DFT results

| crystal | space group | system | functional | result |
|---|---|---|---|---|
| Re(CO)5Br(cr) | - | molecular crystal, space group Pnma, Z = 4 | rev-vdW-DF2 | mean Re-Br bond length 2.647 Å; mean Re-C bond length 1.996 Å; shortest intermolecular Br-C contact 3.55 Å; shortest intermolecular O-C contact 3.20 Å; shortest intermolecular O-O contact 3.12 Å; shortest intermolecular Re-Br contact 4.29 Å |
| La2Ru3Ge5 | Ibam | r2SCAN-relaxed structure, c < a < b | GGA-PBEsol | product ρλ of resistivity and mean free path (constant mean free path, along a) 69.7 ×10⁻¹⁶ Ω m²; product ρλ of resistivity and mean free path (constant mean free path, along b) 119 ×10⁻¹⁶ Ω m²; product ρλ of resistivity and mean free path (constant mean free path, along c) 53.9 ×10⁻¹⁶ Ω m²; product ρλ of resistivity and mean free path (constant mean free path, from the conductivity's mean over directions) 72.6 ×10⁻¹⁶ Ω m² |